r²SCAN gives Nb$_6$MnGa (#200) an ε$_1$ at 633 nm of -9.3 and an absorptive part ε$_2$ of the complex permittivity for 633 nm light of 29.

r²SCAN gives HfTiAs$_2$ (#186) an ε$_1$ at 633 nm of 0.27 and an absorptive part ε$_2$ of the complex permittivity for 633 nm light of 17.